Q: What does BEEF-vdW on rev-vdW-DF2 geometries give for an ordered monolayer of the carboxylic acid C8H8O2 (R-COOH → RCOO* + ½ H2, R = benzyl) on Ru(0001) (clean surface) (remark: not checked against measurements; a small difference, which magnifies errors)?
A: The ΔE<sub>rxn</sub> per additional molecule for a coverage change from 3.17 to 3.97 nm⁻² (exothermic if negative) is -1.5 eV and the ΔE<sub>rxn</sub> per additional molecule for a coverage change from 3.97 to 4.54 nm⁻² (exothermic if negative) is 1.5 eV.